Computed values

r2SCAN+rVV10 run on KBaGaTe5 [I4/mcm] finished: formation enthalpy = -0.94 eV per atom
HSE06 run on Li11N7Sb2 [P1] finished: calculated bandgap energy = 2.99 eV
r2SCAN+U run on Co5F12 [P-1] finished: calculated bandgap energy = 0.00 eV
r2SCAN+rVV10 run on SrSiS3 [P212121] finished: formation enthalpy = -1.50 eV per atom
an optimally tuned hybrid (PBE-based, with a spin-orbit correction) run on La2MgSnO6 [P21/c] finished: calculated difference between the minimum direct gap and the fundamental gap with the optimally tuned hybrid functional = 0.21 eV
PBE+U run on HMnO5S [C2/c] finished: density ρ = 2.96 g/cm3
r2SCAN run on BaO2Sr [P4/mmm] finished: net magnetization = 0.00 μB per atom
a test of r2SCAN+rVV10's magnetic order (no splitting calculated) run on CuMnBr4 [P-42c] finished: mean AM spin splitting at the HSE06 level = 0.000 eV